We ran LDA on a (100)-cut slab of Pd-Ag-Sn compound PdAg4Sn (about 9 Å thick (on the ordered crystal's own axes)) (remark: doubtful) and found that its work function is 4.67 eV.
We ran PBEsol on a (10-10)-oriented surface of titanium indium antimonide Ti6InSb2 (P-62m) (18.8 Å film) and found that its work function is 4.02 eV.
When the (110) surface of HfNbIn (I4mm) (12.5 Å film) is calculated with r2SCAN, the work function is 4.50 eV.
We ran r2SCAN on the (010) surface of La3In2Ga2 (C2/m) (4.1 Å film) and found that its work function is 2.52 eV.
When a (100)-oriented surface of hafnium tantalum molybdenum silicide Hf2TaMoSi2 (Pmn2_1) (3.5 Å film) is calculated with r2SCAN, the work function is 3.82 eV.
When a (101)-oriented surface of Sc-Ir-Zn compound Sc5IrZn4 (P4/mmm) (12.8 Å film) is calculated with BLYP, the work function is 2.19 eV.
We ran r2SCAN+SOC on a (100)-oriented surface of Sr-Mg-Ag compound SrMg2Ag4 (I4/mmm) (14.3 Å film) and found that its work function is 3.87 eV.
When a (11-20)-oriented surface of Ag-Zn-Ga compound AgZn2Ga (R3m) (4.4 Å film) is calculated with HSE06, the work function is 4.25 eV.
When a (10-10)-oriented surface of strontium silver copper antimonide SrAgCu2Sb2 (P-3m1) (7.6 Å film) is calculated with PBEsol, the work function is 4.51 eV.
When a (10-10)-oriented surface of Mg-V-Rh compound Mg3VRh4 (R-3m) (6.2 Å film) is calculated with r2SCAN, the work function is 4.05 eV.
We ran HSE06 on a (101)-oriented surface of Mn-Fe-Al compound MnFe2Al3 (P4/mmm) (5.4 Å film) (remark: doubtful) and found that its work function is 4.17 eV.
When a (100)-oriented surface of hafnium niobium carbide HfNb5C4 (C2/m) (19.9 Å film) is calculated with r2SCAN+SOC, the work function is 4.23 eV.
We ran N12 on a (100)-cut slab of Ag-Sn compound Ag2Sn (about 7 Å thick, with Zr for the outermost Sn) and found that its work function is 3.36 eV.
When a (11-20) film of Ni2AgIn2 (about 9 Å thick, with Au for the outermost Ag) is calculated with BEEF-vdW, the work function is 4.58 eV.
When a (001)-oriented surface of tantalum molybdenum boride TaMoB (Cmcm) (6.3 Å film) is calculated with r2SCAN, the work function is 3.84 eV.
We ran HISS on a (110)-cut slab of iron germanide Fe2Ge (about 11 Å thick) (remark: doubtful) and found that its work function is 4.32 eV.
When a (110)-oriented surface of Mg-Au-In compound Mg3Au2In (Pmc2_1) (4.0 Å film) is calculated with TM, the work function is 3.79 eV.
When a (001)-cut slab of scandium titanium antimonide Sc4TiSb5 (about 14 Å thick ({100} on the underlying cubic axes), with Y for the outermost Sc) is calculated with LDA, the work function is 4.20 eV.
When a (110)-oriented surface of Zr-Ti-Pd-In compound ZrTiPdIn (P4mm) (6.4 Å film) is calculated with HSE06, the work function is 4.10 eV.
When the (100) surface of Mg2IrSi2 (P4/mbm) (9.3 Å film) is calculated with HSE12s+SOC, the work function is 4.02 eV.
When a (11-20)-oriented surface of Ag-In compound AgIn3 (P-6m2) (4.8 Å film) is calculated with HSE06, the work function is 4.16 eV.
We ran r2SCAN on a (10-10)-oriented surface of Zr-Pd-Sn compound ZrPdSn (P6_3/mmc) (12.1 Å film) and found that its work function is 4.76 eV.
When the (100) surface of Ti2Si (I4/mcm) (15.2 Å film) is calculated with SCAN+rVV10, the work function is 3.05 eV.
We ran HSE06 on the (100) surface of Ca3Ir2B (C2/c) (13.4 Å film) and found that its work function is 2.96 eV.
We ran LDA on the (110) surface of TaRu2Fe (Fm-3m) (6.5 Å film) and found that its work function is 4.80 eV.
We ran HSE06 on a (10-10)-oriented surface of Sr-Mg-Al compound SrMgAl4 (P6/mmm) (12.0 Å film) and found that its work function is 4.15 eV.
We ran r2SCAN on a (001)-cut slab of lanthanum platinum phosphide La3Pt3P2 (about 8 Å thick (on the ordered crystal's own axes), with Ag for the outermost Pt) and found that its work function is 3.56 eV.
We ran HSE06 on a (100)-oriented surface of Pd-Au-Sn compound Pd4Au3Sn (I4/mmm) (4.2 Å film) and found that its work function is 4.82 eV.
We ran HSE06 on a (11-20)-oriented surface of La-Au-Ag-Ga compound La4AuAg2Ga (R-3m) (7.9 Å film) and found that its work function is 3.09 eV.
When a (11-20) film of WTi2VC4 (about 8 Å thick, with Hf for the outermost Ti) is calculated with PBEsol, the work function is 3.89 eV.
When a (11-20)-oriented surface of Ba-La-Au-Sn compound BaLaAu2Sn2 (P-3m1) (9.6 Å film) is calculated with N12, the work function is 3.19 eV.
When a (110)-cut slab of Nb-Ni-Sn compound NbNi2Sn (about 11 Å thick, with Pb for the outermost Sn) is calculated with HSE06, the work function is 4.48 eV.